Cu2O (Pn-3m), vacancy of O next to interstitial H, charge +1 by r²SCAN (remark: such values missed their lab check, which had only other elements; the H fills the vacancy) => initial-state Cu 2p core-level shift (CLS) in binding energy vs. pristine bulk, mean over 4 atoms 1.6 Å from the defect centre 0.95 eV, initial-state Cu 2p core-level shift ΔE_B with respect to the perfect crystal for the atom at 3.4 Å from the defect centre 0.69 eV, initial-state ΔE_B(Cu 2p) w.r.t. perfect crystal (avg. of 8 atoms at r = 3.5 Å from defect center, lower-valued of 2 site types at this r) 0.68 eV, initial-state Cu 2p core-level binding energy shift relative to the pristine crystal, averaged over 2 atoms at 3.5 Å from the defect center (higher value of 2 inequivalent site types at that distance) 0.71 eV